{"formula": "Mg1 Pt6 Ta1", "sg": "Cmmm, orthorhombic", "xc": "HSE06", "longitudinal speed of sound in a polycrystal [km/s]": 4.453, "transverse speed of sound in a polycrystal [km/s]": 2.267, "elastic Debye temperature [K]": 303.9}
{"formula": "ordered AlP₀.₇₅Sb₀.₂₅", "sg": "Amm2, orthorhombic", "xc": "r2SCAN", "volume [Å³/atom]": 22.6}
{"formula": "Al4 Ba1 O8 Sr1", "sg": "P1, triclinic", "xc": "rigid-ion Morse (force field)", "bulk modulus [GPa]": 66}
{"formula": "In1 Ru3 Ti4", "sg": "P4/mmm, tetragonal", "xc": "PET-OMat-S (machine-learned potential)", "remark": "without LO-TO splitting", "top optical phonon [cm-1]": 299}